We ran PBEsol on RhCu3Ag (No. 8) and found that its density of states N(E) averaged over approximately EF ± 0.4 eV is 0.654 states/eV per atom, its Hill shear modulus is 48.72 GPa, its Young's modulus (Voigt–Reuss–Hill average) is 133.6 GPa, its highest phonon frequency at q = 0 for the cell used in the calculation is 224.9 1/cm, its RhCu4–RhAg4 mixing energy (I4/m endmembers as reference) is 55.13 meV per atom and its isotropic Poisson ratio (VRH) is 0.371.
We ran rVV10 on HfTaPtSe6 (P3m1) and found that its calculated band gap Eg is 0.00 eV.
We ran r2SCAN+D3(BJ) on Zr2O (No. 162) and found that its density of states N(E) averaged over approximately EF ± 0.2 eV is 0.379 states/eV per atom.
When RuW3CN3 (P-6m2) is calculated with WC (remark: doubtful: it includes the strain energy of another functional's geometry), the ΔEf is -0.09 eV atom⁻¹.
We ran PBEsol on SrAgSi3 (No. 107) and found that its B0 is 81 GPa.
When Sn2Si2CGe3 (Pmm2) is calculated with PBEsol, the lowest zone-centre optic mode frequency (negative when imaginary) is 46.64 1/cm.
When CdSnSSe (No. 166) is calculated with r2SCAN, the mass per unit volume is 5.965 g/cc, the average nearest-neighbour interatomic distance is 2.836 Å, the lattice parameter a is 4.085 Å, the cell length c is 39.55 Å and the ⟨d⟩ from the Cd site to its 6 NNs is 2.814 Å.
We ran PBEsol on NaLuTe2 (No. 166) and found that its calculated minimum direct energy gap is 2.219 eV.
When ScGe2TaO8 (I-4m2) is calculated with r2SCAN, the CBM effective mass is 1.48 m_e.
When ZrSiC2 (No. 31) (with the lattice vectors of TiSiC2) is calculated with HSE06, the calculated minimum direct energy gap is 1.126 eV.
When TiRhCuAl (F-43m) is calculated with BEEF-vdW (remark: without LO-TO splitting), the highest Γ-point phonon frequency is 284 1/cm.
We ran AM05 on wurtzite MgTe (P63mc) (+4.5% shear strain between [11-20] and [1-100]) and found that its lowest zone-centre optic mode frequency (negative when imaginary) is 37.54 1/cm, its ⟨ε∞⟩ is 5.474 and its directionally averaged long-wavelength refractive index is 2.340.